Within LAK on r2SCAN geometries, an In atom (bonded to 5 O; 3.82 Å from the defect) at an O vacancy holding one H (charge +1; as H on metal; the missing O was bonded to 1 In and 2 Zn; nearest metals Zn at 2.0 Å, In at 2.1 Å, Zn at 2.3 Å, Ga at 2.8 Å and Ga at 3.0 Å) in a-InGaZnO₄ (remark: such values missed their lab check, which had only other elements; a learned potential made the glass) is found to have a quadrupole coupling C_Q of ¹¹⁵In of 216 MHz.